Calculated properties

| crystal | space group | case | method | remark | result |
|---|---|---|---|---|---|
| Al3Hf | I4/mmm, no. 139 | additional atom of chlorine, having taken the site of one Al, which it pushed off, D022 structure | DFT (PBEsol) | not checked against measurements; may not be converged with the cell's size | formation energy above that of the most favorable Cl site, at the Al-rich extreme where the formation energy of a native defect falls to zero 1.12 eV; formation energy above that of the most favorable Cl site, at the Hf-rich extreme where the formation energy of a native defect falls to zero 1.40 eV; defect formation energy relative to the lowest-energy Cl site, with chemical potentials halfway between their extremes 1.03 eV |
| Cu2Al3 | P-3m1 | interstitial Cl, having pushed one Cu off its site | RPBE | not checked against measurements; a lower pair with a displaced host atom isn't counted | formation energy above that of the most favorable Cl site, at the Cu-rich extreme where the formation energy of a native defect falls to zero 0.00 eV; formation energy above that of the most favorable Cl site, at the Al-rich extreme where the formation energy of a native defect falls to zero 0.22 eV; defect formation energy relative to the lowest-energy Cl site, with chemical potentials halfway between their extremes 0.06 eV |
| Al6Re | Cmcm, no. 63 | off-center Cl on the Al site, the 8g Al site | DFT (PBEsol) | not checked against measurements; a lower pair with a displaced host atom isn't counted | formation energy above that of the most favorable Cl site, at the Al-rich extreme where the formation energy of a native defect falls to zero 1.64 eV; formation energy above that of the most favorable Cl site, at the Re-rich extreme where the formation energy of a native defect falls to zero 0.51 eV; defect formation energy relative to the lowest-energy Cl site, with chemical potentials halfway between their extremes 0.72 eV |
| platinum monosilicide | Pnma, no. 62 | Cl_Si defect | DFT (PBEsol) | not checked against measurements; the crystal distorts easily, so it may depend on the cell | formation energy above that of the most favorable Cl site, at the Si-rich extreme where the formation energy of a native defect falls to zero 0.66 eV |